Calculated properties

Ge2TeSe, sheet / HSE (remark: doubtful: it includes the strain energy of another functional's geometry) / energy of mixing from GeSe and GeTe as such sheets 4.330 meV/atom